Computed values

With LAK ΔSCF on r2SCAN geometries, we obtain for an In atom (with a share of the trapped electrons; neighbours O at 2.08, 2.21, 2.29 and 2.58 Å; nearest metal Ga at 2.59 Å; 3.55 Å from the defect) at interstitial H (charge -1; as a hydroxyl; nearest metals Zn at 2.4 Å, Zn at 2.5 Å, Ga at 2.5 Å, Ga at 2.5 Å and In at 2.8 Å) in amorphous InGaZnO4 (remark: not checked against measurements; a learned potential made the glass; metals trap two of the electrons, and in HSE06 such forms are almost never as stable as charge +1; without the cell's charged background, about 0.2 eV higher per unit of positive charge) a core-level In 3d binding-energy shift (relative to its element's mean in the defect-free film) of -0.10 eV.